Computed values

Q: What does r2SCAN give for an orthorhombic Fe2CoIr3(3 1 1) slab (#65)?
A: The work function is 5.07 eV.

Task: estimate the r2SCAN result for the (0 1 2) facet of monoclinic cobalt monogermanide (CoGe) (#14).
Answer: work function 4.55 eV

Q: What does r2SCAN give for an orthorhombic TcNi2B2(1 1 2) slab (#47) (ISPIN = 1)?
A: The work function is 5.08 eV.

Q: What does r2SCAN give for a cubic HfZn(1 1 1) slab (#221)?
A: The work function is 4.00 eV.

Task: estimate the r2SCAN result for a tetragonal Ti8AlC4(1 1 0) slab (#87).
Answer: work function 3.39 eV

Task: estimate the r2SCAN result for a B2 cobalt aluminide(1 1 1) slab.
Answer: work function 4.43 eV

Q: What does r2SCAN give for a full-Heusler Co2FeAl(3 3 1) slab?
A: The work function is 4.49 eV.

Q: What does r2SCAN give for a hexagonal Lu2Fe3Co4B3(10-12) slab (#191)?
A: The work function is 4.07 eV.

Task: estimate the r2SCAN result for a hexagonal LaCd2(10-12) slab (#191).
Answer: work function 3.15 eV

Task: estimate the r2SCAN result for an orthorhombic Mn4Pd3Zn(1 1 2) slab (#47).
Answer: work function 4.47 eV

Q: What does r2SCAN give for the (11-23) surface of AgNiO3 (R-3)?
A: The work function is 6.08 eV.

Task: estimate the r2SCAN result for a hexagonal Zr2Mn3Ge(10-10) slab (#194).
Answer: work function 3.84 eV

Q: What does r2SCAN give for an orthorhombic MnRhB(0 0 1) slab (#62)?
A: The work function is 4.06 eV.

Q: What does r2SCAN give for an antiperovskite manganese copper nitride(1 1 1) slab?
A: The work function is 4.64 eV.

Task: estimate the r2SCAN result for a cubic Mn3Pd(3 1 0) slab (#223).
Answer: work function 3.86 eV

Q: What does r2SCAN give for the (11-20) surface of MgZr8Pb3C6 (P63/mcm)?
A: The work function is 3.58 eV.

Task: estimate the r2SCAN result for the (103) surface of Nb2Mn (I4/mmm) (no spin).
Answer: work function 4.46 eV

Q: What does r2SCAN+rVV10 give for an orthorhombic NaHgBi(2 1 0) slab (#62)?
A: The work function is 3.99 eV.

Q: What does r2SCAN give for a cubic Nb3Ni(2 1 0) slab (#223) (ISPIN = 1)?
A: The work function is 3.99 eV.

Q: What does r2SCAN give for the (011) surface of MoMn4C2 (Cmcm)?
A: The work function is 4.41 eV.

Q: What does PBEsol give for a hexagonal ZrTa2N2(10-10) slab (#194)?
A: The work function is 3.70 eV.

Q: What does r2SCAN give for a tetragonal NaFe4N4(1 1 0) slab (#87)?
A: The work function is 2.81 eV.

Task: estimate the r2SCAN result for an orthorhombic Nb3C2(0 1 0) slab (#70).
Answer: work function 3.82 eV

Q: What does r2SCAN give for a rhombohedral PdGaAl(0001) slab (#166)?
A: The work function is 4.37 eV.